Computed values

With r²SCAN+SOC, we obtain for In₄Pd₈Ti₆ZrHfSb₄ (C2) (remark: doubtful: it includes the strain energy of another functional's geometry) a formation energy of -0.65 eV/atom.
Calculations on PbGa₂V₈Si (I4/mmm) with r²SCAN yield a formation energy of -0.14 eV/atom.
Calculations on a sheet of CdPSe2S (C2/m) (1 layer) with TM (remark: doubtful: it includes the strain energy of another functional's geometry) yield a formation energy of -0.35 eV/atom.
With r²SCAN, we obtain for Ba2CuAsO (P21/m) a formation energy of -1.59 eV/atom.